First-principles data

At the rev-vdW-DF2//r2SCAN+rVV10 level, the reaction Ru(EtCp)2 → C14H17Ru* + H* (by C-H scission; Ru(EtCp)2 = bis(ethylcyclopentadienyl)ruthenium) at a full inhibitor layer of aniline (bound by aniline → C6H6N* + ½ H2; 3.3 per nm²) on clean (10-10) facet of Ru (0.92 nm² supercell) (remark: not checked against measurements; its electronic state is in doubt; r2SCAN+rVV10's magnetism here may be an artefact; the inhibitors move aside, over an unknown barrier) shows a transition-state energy relative to the separated reactants of 1.34 eV, a ΔE_TS, inhibited minus uninhibited surface, each at its best site of 4.61 eV and an energy of the adsorbed products relative to the separated reactants of 0.99 eV. According to rev-vdW-DF2//r2SCAN+rVV10, the reaction RuCpEt(CO)2 → Ru(C5H5)Et(CO)* + CO (RuCpEt(CO)2 = dicarbonyl(cyclopentadienyl)(ethyl)ruthenium) on OH-covered wurtzite CoO(0001) (5.7 bridging OH/nm²) as a model for the native oxide on Co (1.40 nm² supercell) (remark: not checked against measurements; other bonds change too; this method nearly closes the oxide's gap) has a reaction energy from the separated reactants to the separated products of 1.05 eV and an energy of desorption of the volatile product of 0.70 eV. According to transition-state theory on optB88-vdW//r2SCAN+rVV10, the reaction Hf(NMe2)4 → Hf(NMe2)3* + NMe2* (Hf(NMe2)4 = tetrakis(dimethylamido)hafnium) on amorphous HfO2 with 6.7 F per nm² (1.19 nm² cell, gas at 10 Pa) (remark: r2SCAN+rVV10 missed its lab check on sticking probabilities; a lower path may exist; one patch of a glass that a learned potential made; the saddle may be that of another motion; the slab has a lower form) has an E_a(from adsorbed state, 250 °C) in the Arrhenius rate law of 1.20 eV, a log10 of the rate constant from the adsorbed state in s⁻¹ at 250 °C of 3.8, a log k_b (base 10, backward reaction, s⁻¹) at 250 °C of 0.8 and a log10 of forward reaction events per site per second at 250 °C, disregarding the reverse reaction of 3.6. According to optB88-vdW//r2SCAN+rVV10, the reaction Si-H* + Ru(dmbd)(CO)3 → Si-Ru(CO)3(dmbd·H)* (Ru(dmbd)(CO)3 = tricarbonyl(2,3-dimethylbutadiene)ruthenium) on (OH + H)/Si(100)-(2×1) (1 OH and 1 H per dimer, all OH on the same side of the row) (1.18 nm² supercell) (remark: not checked against measurements) has an energy of the adsorbed products relative to the separated reactants of -0.51 eV. According to transition-state theory on rev-vdW-DF2//r2SCAN+rVV10, the reaction Ru(cymene)(chd·H)* + H2 → Ru(chd·H)(H2)* + cymene on β-Si3N4(0001) with 6.0 OH and 6.0 NH per nm², carrying the product of O-H* + Ru(cymene)(chd) → O-Ru(cymene)(chd·H)* (1.50 nm² cell, gas at 10 Pa) (remark: not checked against measurements; a lower path may exist; from a constrained structure, not a true saddle; the slab has a lower form; with estimated vibrations) has a log10 of the rate constant from the adsorbed state in s⁻¹ at 250 °C of -2.3. At the transition-state theory on r2SCAN+rVV10 level, the reaction Ru(tmm)(CO)3 → Ru(tmm)(CO)2* + CO (Ru(tmm)(CO)3 = tricarbonyl(trimethylenemethane)ruthenium) at a full inhibitor layer of butanethiol (bound by BuSH + OH* → C4H9S* + H2O; 4.1 per nm²) on amorphous MoO3 with 4.1 OH/nm² (model of the native oxide on Mo) (A = 1.46 nm², P = 10 Pa) (remark: not checked against measurements; an unconfirmed saddle; one patch of a glass that a learned potential made; the separated products may be too high; with estimated vibrations) shows a log10(net TOF / s⁻¹) at 150 °C, without competing reactions of -24.4, a log10(net TOF / s⁻¹) at 250 °C, without competing reactions of -19.7 and a log10(net TOF / s⁻¹) at 350 °C, without competing reactions of -16.4. At the rev-vdW-DF2//r2SCAN+rVV10 level, the reaction Ru(EtCp)(dmpd) → C14H19Ru* + H* (by C-H scission; Ru(EtCp)(dmpd) = (2,4-dimethylpentadienyl)(ethylcyclopentadienyl)ruthenium) on bare Co(0001) (0.84 nm² cell) (remark: r2SCAN+rVV10 missed its lab check on barriers; a lower, reacted state exists; crowded by its periodic images; the saddle may be that of another motion) shows a transition-state energy relative to the adsorbed state of 0.59 eV. At the rev-vdW-DF2//r2SCAN+rVV10 level, bis(ethylcyclopentadienyl)ruthenium adsorbed on a full inhibitor layer of diethyl sulfide (bound by Et2S → C2H5S* + C2H5*; 2.2 per nm²), less one molecule per cell, on clean (100)-oriented TiN surface (1.78 nm² supercell) (remark: not checked against measurements) shows a non-dissociative adsorption energy (negative if bound) of -1.06 eV. According to transition-state theory on optB88-vdW//r2SCAN+rVV10, tetrakis(dimethylamido)hafnium adsorbed on a full inhibitor layer of 3-hexyne (bound by hexyne → C6H9* + H*; 2.6 per nm²), less one molecule per cell, on bare TiSi2(001) in the C54 phase (1.57 nm² supercell) (remark: not checked against measurements; the slab has a lower form; with estimated vibrations) has a log10 k_des (k_des in s⁻¹) for desorption of the intact molecule at 150 °C of 1.1, a log10 k_des (k_des in s⁻¹) for desorption of the intact molecule at 250 °C of 5.5 and a log10 k_des (k_des in s⁻¹) for desorption of the intact molecule at 350 °C of 8.5. At the transition-state theory on rev-vdW-DF2//r2SCAN+rVV10 level, the reaction Hf(NMe2)4 → Hf(NMe2)3* + NMe2* (Hf(NMe2)4 = tetrakis(dimethylamido)hafnium) at a full inhibitor layer of tris(dimethylamino)(methyl)silane (bound by SiMe(NMe2)3 → SiC5H15N2* + C2H6N*; 1.3 per nm²) on bare W(110) (1.48 nm² cell, gas at 10 Pa) (remark: not checked against measurements; the inhibitors move aside, over an unknown barrier; the product can fall back, so it assumes a further step that takes 1 s; with estimated vibrations) shows a log10(net TOF / s⁻¹) at 150 °C, without competing reactions of -35.5, a log10(net TOF / s⁻¹) at 250 °C, without competing reactions of -32.5 and a log10(net TOF / s⁻¹) at 350 °C, without competing reactions of -30.4. At the r2SCAN+rVV10 level, the reaction Si-H* + Ru(PhEt)(Et-chd) → Si-Ru(PhEt)(Et-chd·H)* (Ru(PhEt)(Et-chd) = (1-ethyl-1,4-cyclohexadiene)(ethylbenzene)ruthenium) on SiO2(101) (α-cristobalite, 4.9 Si-H/nm²) (1.63 nm² supercell) (remark: not checked against measurements) shows a reaction energy from the separated reactants to the adsorbed products, with the surface annealed of -0.52 eV. At the transition-state theory on r2SCAN+rVV10 level, the reaction [C4H9S]* + MoO2Cl2 → Cl* + [C4H9S]MoO2Cl at a full inhibitor layer of butanethiol (bound by BuSH → C4H9S* + ½ H2; 7.0 per nm²) on clean (111) facet of Rh (A = 0.99 nm², P = 10 Pa) (remark: not checked against measurements; a lower path may exist; an inhibitor lifts off the surface, over an unknown barrier; from a constrained structure, not a true saddle; includes a rearrangement of the surface; r2SCAN+rVV10's magnetism here may be an artefact; the final products' energy is unknown; with estimated vibrations) shows a log10(net TOF / s⁻¹) at 250 °C, without competing reactions of -43.5, a log10(net TOF / s⁻¹) at 400 °C, without competing reactions of -33.8 and a log10(net TOF / s⁻¹) at 550 °C, without competing reactions of -27.6. At the transition-state theory on rev-vdW-DF2//r2SCAN+rVV10 level, tris(tert-butoxy)(hydroxy)silane adsorbed on a full inhibitor layer of (dimethylamino)trimethylsilane (bound by SiMe3(NMe2) → SiC5H14N* + ½ H2; 2.0 per nm²) on bare Mo(110) (1.54 nm² cell, gas at 10 Pa) (remark: not checked against measurements; with estimated vibrations) shows a log10 of the equilibrium fractional coverage by the intact molecule at 250 °C, ignoring reactions of -10.3. According to r2SCAN+rVV10, the reaction [C6H5N]H* + Hf(NMe2)4 → [C6H5N]Hf(NMe2)3* + HNMe2 (Hf(NMe2)4 = tetrakis(dimethylamido)hafnium) at a full inhibitor layer of aniline (bound by aniline → C6H6N* + H*; 2.7 per nm²) on clean NiSi(010) (Pnma setting, b the shortest axis) (1.13 nm² supercell) (remark: an unconfirmed saddle; other bonds change too; the slab has a lower form) has a Bader atomic charge of the H atom taking part in the reaction, at the transition state of 0.49 e and a Bader atomic charge of the Hf atom taking part in the reaction, at the transition state of 2.46 e. At the optB88-vdW//r2SCAN+rVV10 level, the reaction O-[C5H10F3Si]* + MoCl5 → O-MoCl4* + [C5H10F3Si]Cl at a full inhibitor layer of (dimethylamino)dimethyl(3,3,3-trifluoropropyl)silane (bound by SiMe2(C2H4CF3)(NMe2) + H* → SiC5H10F3* + C2H7N; 1.8 per nm²) on a-Al2O3 slab with 7.2 surface OH per nm² (1.11 nm² supercell) (remark: not checked against measurements; one patch of a glass that a learned potential made; other bonds change too; the slab has a lower form) shows an energy of the adsorbed products relative to the separated reactants of -1.05 eV and a reaction energy from the separated reactants to the separated products of -0.88 eV. According to RPBE//r2SCAN+rVV10, H2 adsorbed on disordered RuO2 layer on Ru(0001), with 3.8 OH per nm² (a model of ruthenium's native oxide), carrying the product of O-H* + RuO4 → O-RuO3(OH)* (1.57 nm² cell) (remark: not checked against measurements; its electronic state is in doubt; one patch of a glass that a learned potential made; the reference surface relaxed to a lower form) has a non-dissociative adsorption energy (negative if bound) of 0.39 eV. According to r2SCAN+rVV10, the reaction HfCp(OMe)3 → Hf(C5H5)(OMe)2* + OMe* (HfCp(OMe)3 = (cyclopentadienyl)trimethoxohafnium) on clean distorted cubic-phase TaN(100) (1.54 nm² supercell) (remark: a structure isn't fully relaxed; the ideal slab's distortion is peculiar to this cell) has a Bader atomic charge of the Ta atom taking part in the reaction, at the transition state of 1.93 e, a Bader atomic charge of the Hf atom taking part in the reaction, at the transition state of 2.31 e and a Bader atomic charge of the O atom taking part in the reaction, at the transition state of -1.21 e. At the r2SCAN+rVV10 level, the reaction Ru(EtCp)(NC4H4) → Ru(NC4H4)* + EtCp* (Ru(EtCp)(NC4H4) = (ethylcyclopentadienyl)(pyrrolyl)ruthenium) on bare Pt(111) (1.07 nm² cell) (remark: this method missed its lab check on barriers; a lower, reacted state exists; crowded by its periodic images; its electronic state is in doubt) shows a transition-state energy relative to the adsorbed state of 0.93 eV. At the transition-state theory on optB88-vdW//r2SCAN+rVV10 level, the reaction [C7H5O2]* + HfCl4 → Cl* + [C7H5O2]HfCl3* at a full inhibitor layer of benzoic acid (bound by PhCOOH → C7H5O2* + ½ H2; 5.4 per nm²), less one molecule per cell, on clean (111) facet of Cu (A = 1.48 nm², P = 10 Pa) (remark: not checked against measurements; from a constrained structure, not a true saddle; the top may be a constrained point on the way into the layer; with estimated vibrations) shows an E_a(from adsorbed state, 250 °C) in the Arrhenius rate law of 1.10 eV, a log10 of the rate constant from the adsorbed state in s⁻¹ at 250 °C of 2.5, a log k_b (base 10, backward reaction, s⁻¹) at 250 °C of -2.3 and a log10 of the reactive sticking coefficient at 250 °C of -10.6. At the rev-vdW-DF2//r2SCAN+rVV10 level, the reaction O-H* + MoO2Cl2 → O-MoOCl2(OH)* on GaN(0001) with 3/4 ML OH and 1/4 ML H2O on the top-layer Ga atoms (1.05 nm² supercell) (remark: r2SCAN+rVV10 missed its lab check on barriers; other bonds change too; the polar slab has an unscreened field; the slab has a lower form) shows a transition-state energy relative to the separated reactants of -0.47 eV.